formula & system & method & zero-point energy [kJ/mol] & coordination number of Co \\
\hline
Co(C$_{10}$H$_{12}$N$_2$O$_8$)⁻ (aq) & octahedral, singlet, ligand bound by 2 amine N and 4 carboxyl O; ligand, in any protonation state: ethylenediaminetetraacetate & B3LYP-D4/C-PCM with no outer waters & 636.2 & 6 \\